DFT results

| Formula | Symmetry | System | Theory | Net magnetic moment [μB/atom] |
|---|---|---|---|---|
| VW3O8 | Immm | -2.4% uniaxial deformation along [001] | r2SCAN | 0.06 |
| Mn3CdGe2 | P6/mmm | - | PBEsol+SOC | 1.14 |